Simulation summary

Compound & Space group & Case & Theory & Remark & Result \\
\hline
electron-impact fragmentation of HfS$_2$ gas into the cation HfS⁺ and the atomic anion S⁻ & - & - & r²SCAN-D4//ωB97X-D3(BJ) & not checked against measurements & thermochemical threshold E$_{th}$(0 K) 10.30 eV \\
amorphous In-Ga-Zn-O (In:Ga:Zn = 3:2:1) & - & O vacancy holding one H (charge 0; as H on metal; the missing O was bonded to 3 In; nearest metals In at 2.0 Å, In at 2.3 Å, In at 2.5 Å, In at 3.0 Å and In at 3.5 Å) & HSE06 hybrid DFT & not checked against measurements; a learned potential made the glass; it may ionize in a larger cell & relative energy referenced to the average of the two adjacent charge states (if positive, not stable at any Fermi level) 0.76 eV \\
dissociation step *Al(CH3)Cl2 → *AlCl2 + *CH3 on the (111) facet of Al3Sc terminated by both Al and Sc & - & - & harmonic transition-state theory on r²SCAN+rVV10//rev-vdW-DF2 & the same calculation in rev-vdW-DF2 missed its lab check on barriers & base-10 logarithm of the forward reaction rate constant in s⁻¹ at 200 °C 4.4; base-10 logarithm of the forward reaction rate constant in s⁻¹ at 300 °C 5.7; base-10 logarithm of the forward reaction rate constant in s⁻¹ at 400 °C 6.6; common logarithm of the rate constant of the back reaction in s⁻¹ per site, at 300 °C and unit coverages 7.5; log10 of the reaction probability per gas-surface collision at 300 °C 0.0 \\
7 S atoms per nm² between two MnP-type NiSi(010) crystals & - & from bottom to top, no twist between close-packed directions & r2SCAN meta-GGA & an idealized interface & Bader net charge per nm² of interface, S -8.1 e/nm² \\
Si(100)-(2×1), with one OH and one H on each dimer, and every OH on the same side of the row & - & reaction O-H* + SiH2(NEt2)2 → O-SiH2(NEt2)* + HNEt2 (first ligand exchange), 1.18 nm² cell & ωB97M-V//r²SCAN+rVV10 with a CCSD(T) cluster correction & r2SCAN+rVV10 missed its lab check on barriers & energetic span of the reaction path, desorption included (largest rise from any state to a later one) 0.52 eV \\
short-circuited Ni(110)/Hf$_{0.5}$Zr$_{0.5}$O$_2$(001)/Ni(110) capacitor with a polar Pca2_1 film & - & 8 cation planes thick, ordered alloy, fcc Ni strained to fit the film, abrupt single-domain model, polarization counted from cubic fluorite, at the interface that the polarization points away from & r²SCAN+rVV10 & not checked against measurements & interfacial O–Ni contact density (O in the film, Ni in the electrode) 15.1 per nm²; minimum O(film)–Ni(electrode) interatomic distance d$_{min}$ 1.90 angstrom; average O(film)–Ni(electrode) contact distance 1.97 angstrom; interfacial Zr–Ni contact density (Zr in the film, Ni in the electrode) 7.6 per nm²; minimum Zr(film)–Ni(electrode) interatomic distance d$_{min}$ 2.75 angstrom; average Zr(film)–Ni(electrode) contact distance 3.16 angstrom \\
α-cristobalite SiO2(101) with 4.9 single silanols per nm² & - & etch step (*O)SiF3 + CF2(g) → SiF3-CF2-*O (CF2 inserting into the Si-O back bond; once the site has reacted with 2 HF), 1.63 nm² cell & r²SCAN+rVV10 & charges from the smooth valence density & net atomic charge of the reacting Si in the TS from Bader analysis 3.24 e; net atomic charge of the reacting O in the TS from Bader analysis -1.38 e; net atomic charge of the reacting C in the TS from Bader analysis 1.14 e \\
H-covered Ge(001)-2×1 doped with a single As atom at the first atom's dimer-partner site & - & reaction H* + H* → H2(g) (recombinative desorption) at neighbouring atoms of two dimers in one row (Ge-H and Ge-H), no hydrogen adsorbed on arsenic, 2.56 nm^2 supercell & r²SCAN+rVV10 & - & R(H-H) in the transition-state geometry, new bond 0.91 angstrom; TS bond length of the shorter of the two Ge–H bonds that are cleaved 1.97 angstrom; TS bond length of the longer of the two Ge–H bonds that are cleaved 1.98 angstrom; lower bound on ν$_{imag}$ at the transition state 88 cm⁻¹ \\
gas-phase reaction e + ZrHCl$_3$ → ZrCl$_3$ + H⁺ + 2e & - & - & ωB97M-V//ωB97X-D3(BJ) & not checked against measurements & thermochemical threshold E$_{th}$(0 K) 16.36 eV \\
gas-phase dissociative ionization e⁻ + ZnCl(StBu) → ZnCl + StBu⁺ (rearranged) + 2 e⁻ & - & - & ωB97M-V//ωB97X-D3(BJ) & not checked against measurements & thermochemical threshold E$_{th}$(0 K) 9.71 eV \\
reaction MoO$_2$Br$_2$(g) + SiHCl$_3$(g) → MoO$_2$(SiCl$_3$)Br(g) + HBr(g) & - & - & transition-state theory with Eckart tunneling on CCSD(T)//ωB97X-D3(BJ) & not checked against measurements; its basis overbinds saddles with such heavy atoms, so the barrier is probably too low & base-10 logarithm of the limiting high-pressure rate constant k$_∞$ in cm³ molecule⁻¹ s⁻¹ at 100 °C -38.4; base-10 logarithm of the limiting high-pressure rate constant k$_∞$ in cm³ molecule⁻¹ s⁻¹ at 200 °C -33.3; base-10 logarithm of the limiting high-pressure rate constant k$_∞$ in cm³ molecule⁻¹ s⁻¹ at 300 °C -30.0; base-10 logarithm of the limiting high-pressure rate constant k$_∞$ in cm³ molecule⁻¹ s⁻¹ at 400 °C -27.6 \\
Pt & Fm-3m & Mo on Pt's site & DFT (PBEsol) & this method missed its lab check & principal value of the isotropic elastic dipole tensor, P (positive = expansive) -0.5 eV \\
gas-phase dissociative electron attachment e⁻ + Si(NMe2)2(OEt) → Si(NMe2)(OEt) + NMe2⁻ & - & - & B2GP-PLYP-D3(BJ)//ωB97X-D3(BJ) & not checked against measurements & thermochemical threshold E$_{th}$(0 K) 1.43 eV \\
amorphous In-Ga-Zn-O (In:Ga:Zn = 1:2:1) & - & Ga atom (neighbours O at 1.81, 1.85, 1.89 and 1.90 Å; nearest metal Zn at 3.04 Å; 3.02 Å from the defect) at interstitial H (charge +1; as a hydroxyl; nearest metals Zn at 2.3 Å, Ga at 2.5 Å, In at 2.7 Å, Zn at 2.8 Å and Ga at 3.0 Å) & LAK ΔSCF on r²SCAN geometries & not checked against measurements; a learned potential made the glass; includes a lasting rearrangement of the glass; without the cell's charged background, about 0.2 eV higher per unit of positive charge & Ga 2p BE shift vs. mean Ga BE of the defect-free film -0.23 eV \\
α-PbO$_2$ phase of TiO$_2$ with 2 V substituting for Ti and 2 N for O per 8-formula-unit cell & - & space group P21, fully optimized lattice, most stable atomic arrangement found & r²SCAN+rVV10 & not checked against measurements; the α-PbO2-type cell's phonons weren't tested & mean titanium–ligand distance 1.935 angstrom; ECoN(Ti) 5.4; mean vanadium–ligand distance 1.844 angstrom; ECoN(V) 4.5 \\
threefold-coordinated Si with two O and one Si neighbours and an unpaired dangling bond, near the SiO$_2$/Si(001) interface (model 2) & - & 0.9 Å into the amorphous SiO2 from interface 1, total charge +1, reaction: Si-H + H in a bond of the channel → bare Si + H2 & HSE06 hybrid DFT & one path at one site in one model; the bonds that change differ from those named; this method missed its lab check & activation energy of the forward reaction 1.40 eV \\